When an isolated Cl⁰–Sb⁰ atom pair (lowest state identified, spin-unrestricted SCF) is calculated with scalar-relativistic r2SCAN, the net number of unpaired spins (0.25 Å apart) is 0.00, the net number of unpaired spins (0.3 Å apart) is 0.00, the net number of unpaired spins (0.35 Å apart) is 0.00, the net number of unpaired spins (0.4 Å apart) is 0.00, the net number of unpaired spins (0.45 Å apart) is 2 and the net number of unpaired spins (0.5 Å apart) is 4.
When cleavage of the GaClBr–Cl bond in gas-phase GaCl2Br is calculated with ωB97M-V//ωB97X-D3(BJ) (remark: not checked against measurements), the bond dissociation energy at 0 K is 4.07 eV.
We ran HSE06-D3//r2SCAN+rVV10 on α-quartz SiO2(0001) (9.7 geminal silanols per nm²) with adsorbed O2 (0.70 intact molecules per nm²) (remark: the same calculation in r2SCAN+rVV10 missed its lab check) and found that its adsorption energy (negative if bound) is -0.09 eV.
We ran HSE06-D3(BJ)//r2SCAN+rVV10 on MoCl5 adsorbed on a full inhibitor layer of aniline (bound by aniline + OH* → C6H6N* + H2O; 4.2 per nm²), less one molecule per cell, on Cu2O(100) model of the Cu native oxide, with 5.6 bridging OH sites per nm² (cell footprint 1.43 nm²) (remark: not checked against measurements; its electronic state is in doubt; the adsorbed precursor is ionized, so this holds only at about one per cell) and found that its molecular adsorption energy (negative if bound) is -1.96 eV.